Calculated properties

[DFT-r2SCAN] NaNiO2(010) surface (space group Pmmn), slab thickness = 11.3 Å: work function = 4.1 eV
[SCAN+rVV10] Zr2MoAu(110) surface (space group P4/mmm), slab thickness = 4.8 Å: work function = 4.0 eV
[SG4] BaPtZn3 (space group I4mm), (100) surface, 8.8 Å film (remark: doubtful: the cells may differ in a second way, such as a distortion that only some of them made, so their differences needn't come from the stated change): work function = 2.4 eV
[HSE12s] NiCu2 (space group P-3m1), (0001) surface, 12.2 Å film (remark: doubtful: the run may have ended in a false, metastable or unconverged electronic or spin state): work function = 4.6 eV
[DFT-r2SCAN] PtCu2 (space group I41/amd), (001) surface, 11.1 Å film: work function = 5.3 eV
[DFT-r2SCAN] Sn4Bi2P(10-11) surface (space group R-3m), slab thickness = 11.0 Å: work function = 4.1 eV
[BEEF-vdW] In3Te(001) surface (space group Pnma), slab thickness = 9.7 Å: work function = 4.1 eV
[SOGGA] KCoCl3, (10-10) slab, thickness ≈ 12 Å, indices referred to the ordered cell, Na substituted for the outermost K: work function = 5.1 eV
[optB88-vdW] AgIn4(110) surface (space group I4/m), slab thickness = 4.9 Å: work function = 4.5 eV
[BEEF-vdW] Nb3WCN3(11-20) surface (space group P3m1), slab thickness = 7.3 Å: work function = 4.4 eV
[r2SCAN+rVV10] Rb2Pd3S4(010) surface (space group Fddd), slab thickness = 8.0 Å: work function = 4.5 eV
[r2SCAN+rVV10] RuCo2Ag(11-20) surface (space group P3m1), slab thickness = 3.9 Å: work function = 4.3 eV
[AM05] ZrCoPt2(100) surface (space group I4/mmm), slab thickness = 5.8 Å: work function = 4.0 eV
[MS0] Zr2PtGe(010) surface (space group P21/m), slab thickness = 3.9 Å: work function = 3.8 eV
[r2SCAN+rVV10] BaNi3(11-20) surface (space group R-3m), slab thickness = 4.1 Å: work function = 3.4 eV
[vdW-DF2] BaCa6 (space group R-3), (10-10) surface, 9.5 Å film: work function = 1.5 eV
[DFT-HSE06] SrIr2Si2(100) surface (space group I4/mmm), slab thickness = 8.2 Å (remark: doubtful): work function = 4.1 eV
[DFT-r2SCAN] Ti3FeRh2(110) surface (space group P4/mmm), slab thickness = 4.1 Å: work function = 4.2 eV
[DFT-r2SCAN] Nb2Si(101) surface (space group I4/mcm), slab thickness = 7.8 Å: work function = 3.9 eV
[EV93] Zr5Ru(110) surface (space group P4/mmm), slab thickness = 6.9 Å: work function = 3.3 eV
[DFT-HSE06] Ti6AuAs2(10-10) surface (space group P-62m), slab thickness = 12.1 Å: work function = 4.1 eV
[DFT-HSE06] ordered Sc0.4In0.4Ga0.2N(100) surface (space group C2/m), slab thickness = 9.2 Å (remark: doubtful): work function = 5.2 eV
[BEEF-vdW] Hf4Se(100) surface (space group I-42d), slab thickness = 16.5 Å: work function = 3.4 eV
[DFT-PBEsol] Z-phase TaCrN(101) surface (space group P4/nmm), slab thickness = 11.1 Å: work function = 4.6 eV